compound; case; functional; remark; result
TiN(111), with a full layer of NH in the places of the next N; tricarbonyl(trimethylenemethane)ruthenium adsorbed, 0.93 nm² cell, gas at 10 Pa; transition-state theory on r2SCAN+rVV10; not checked against measurements; log10 of the fractional coverage of physisorbed or chemisorbed intact molecules in equilibrium with the gas at 250 °C, not counting reactions -8.9
chlorinated m-HfO₂(1̄11) (2.3 terminal Cl/nm², 6.9 bridging Cl/nm²); reaction Cl* + Hf(OtBu)4 → OtBu* + HfCl(OtBu)3 (Hf(OtBu)4 = tetrakis(tert-butoxo)hafnium), 1.31 nm² cell; rev-vdW-DF2//r2SCAN+rVV10; "not checked against measurements; includes the strain of a crowded layer"; "E(adsorbed products) − E(separated reactants) -0.93 eV; reaction energy to the fully separated products, referenced to the separated reactants -0.35 eV; energy cost of desorbing the volatile by-product 0.59 eV"